r²SCAN gives Si_{C} (site 4 of 7) in monoclinic Hf₄Zr₃C₇ (Cm) (site fraction 1/21) an average DOS within approximately ±0.4 eV of the Fermi level of 0.151 states/eV per atom.
r2SCAN+SOC gives In_{Ga} in tetragonal Sc₂ZnGa (P4/mmm) (site fraction 1/8) an average DOS within approximately ±0.4 eV of the Fermi level of 0.588 states/eV per atom.
r²SCAN gives Nᵢ⁰ in trigonal Ba₃ScTi₂O₉ (P-3m1) (supercell size: 30 atoms) an average DOS within approximately ±0.4 eV of the Fermi level of 0.001 states/eV per atom, a total spin moment per cell of 1 Bohr magnetons and a maximum local spin moment of 0.374 Bohr magnetons.
GGA-PBEsol gives Ru_{Ge}⁰ in hexagonal NbRuGe (P-6m2) (supercell size: 36 atoms) an average DOS within approximately ±0.4 eV of the Fermi level of 0.654 states/eV per atom.
GFN1-xTB (tight binding) gives In_{Ge} (site 4 of 12) in monoclinic SnGe₆Si (Cm) (site fraction 1/36) an average DOS within approximately ±0.4 eV of the Fermi level of 0.124 states/eV per atom.
HSE predicts that tetragonal Sr₂MgIr₄Ge₃ (P-4m2) has an average DOS within approximately ±0.4 eV of the Fermi level of 0.297 states/eV per atom.
HSE gives Fe_{Co} in tetragonal Co₂CuSi₂ (P4/mbm) (site fraction 1/12) an average DOS within approximately ±0.4 eV of the Fermi level of 0.226 states/eV per atom.
GGA-PBEsol predicts that a neutral vanadium antisite on the Ta site in orthorhombic TaVMn (Imma) (supercell size: 36 atoms) (remark: doubtful: the cells may be in different spin or electronic states, so their differences needn't come from the stated change) has an average DOS within approximately ±0.4 eV of the Fermi level of 1.079 states/eV per atom.
HISS predicts that Cu_{Si}⁰ in tetragonal Ag₂CuSiS₄ (I-4) (supercell size: 32 atoms) (remark: doubtful: the average over energy may be far from the value at the Fermi level itself, and can even change the other way) has an average DOS within approximately ±0.4 eV of the Fermi level of 0.455 states/eV per atom.
GGA-PBEsol gives V substituting for Ta in TiTaSn4 (I4/mcm) (1 in 4) an average DOS within approximately ±0.4 eV of the Fermi level of 0.696 states/eV per atom.
r²SCAN predicts that Se_{P} in trigonal BaScP₂O₈ (P-3m1) (site fraction 1/6) has an average DOS within approximately ±0.4 eV of the Fermi level of 0.582 states/eV per atom.
LDA predicts that Ta2NbWS8 (Pmm2) has an average DOS within approximately ±0.4 eV of the Fermi level of 0.554 states/eV per atom.
optPBE-vdW predicts that tetragonal TiPd₁₄Sn (P4/mmm) has an average DOS within approximately ±0.4 eV of the Fermi level of 1.014 states/eV per atom.
LDA predicts that Pt_{Rh} in L12 NbRh₃ (16.7% Pt doping) (remark: doubtful: the average over energy may be far from the value at the Fermi level itself, and can even change the other way) has an average DOS within approximately ±0.4 eV of the Fermi level of 0.575 states/eV per atom.
GGA-PBEsol predicts that Al_{Ti}⁰ (next to 8 Al, 1 Ta and 3 Ti) in orthorhombic Ti₅TaAl₆ (Cmmm) (supercell size: 36 atoms) has an average DOS within approximately ±0.4 eV of the Fermi level of 0.743 states/eV per atom.
MS-B86bl gives Pb_{Ga} (site 2 of 3) in orthorhombic La₂IrPt₃Ga₄ (C222) (site fraction 1/12) an average DOS within approximately ±0.4 eV of the Fermi level of 0.524 states/eV per atom.